First-principles data

| compound | system | method | remark | result |
|---|---|---|---|---|
| V_O–N complex near the a-Al2O3/a-InGaZn4O7 interface | z = 1.0 Å into amorphous InGaZn4O7, with z = 0 at interface 1 | TASK | one site in one model; a metastable level in HSE06; the glass itself may hold the carrier; the same calculation in HSE06 missed its lab check | trap energy ET − EV for the 0/-1 transition, with respect to the a-InGaZn4O7 valence band 0.40 eV |
| near-interface oxygen vacancy in a-HfO2/a-InGaZn4O7 | site with 2 Hf and 1 Zn neighbors in amorphous HfO2, 1.0 Å away from interface 1 | TASK | one site in one model; one charge is only metastable; the defect moves or rebonds away from this site; not converged with the cell's size; a lower structure may be missing; the same calculation in HSE06 missed its lab check | trap energy ET − EV for the +2/0 transition, with respect to the a-InGaZn4O7 valence band 3.23 eV |